First-principles data

With transition-state theory on rev-vdW-DF2//r2SCAN+rVV10 (no better than guessing on published processes), we obtain for the initial uptake of tricarbonyl(trimethylenemethane)ruthenium with no inhibitor on bare Ru(0001) versus aminated monoclinic HfO2(001), with 3.8 bridging NH2 and 3.8 bridging OH per nm² (precursor at 10 Pa) (remark: this method missed its lab check on sticking probabilities; first steps on ideal surfaces, not a film's selectivity; the limits are for a further step that takes 1 s or no time; the slab has a lower form; this approach missed its lab check on selectivity; uptake on Ru(0001) may be too high; uptake on nitrided HfO2 may be too low) a lower limit of log10 of the uptake rate on Ru(0001) over that on nitrided HfO2 (150 °C) of 17.4, a lower limit of log10 of the uptake rate on Ru(0001) over that on nitrided HfO2 (250 °C) of 14.8, a lower limit of log10 of the uptake rate on Ru(0001) over that on nitrided HfO2 (350 °C) of 13.0, a upper limit of log10 of the uptake rate on Ru(0001) over that on nitrided HfO2 (150 °C) of 19.1, a upper limit of log10 of the uptake rate on Ru(0001) over that on nitrided HfO2 (250 °C) of 16.2 and a upper limit of log10 of the uptake rate on Ru(0001) over that on nitrided HfO2 (350 °C) of 14.1.